Simulation summary

[HSE06] tetragonal rutile tin dioxide, vacancy-Nb pair (V_Sn–Nb_Sn), charge -2, spin 1/2, about C1 symmetry, nucleus: Sn with 6 O at 1.93 to 2.12 Å, 2.1 Å from the atom with the most spin (remark: the isotropic part lacks core polarization): principal ¹¹⁹Sn hyperfine coupling constant of smallest magnitude = 146 MHz, intermediate-magnitude principal value of the ¹¹⁹Sn hyperfine tensor = 148 MHz, largest-magnitude ¹¹⁹Sn A-tensor principal component = 165 MHz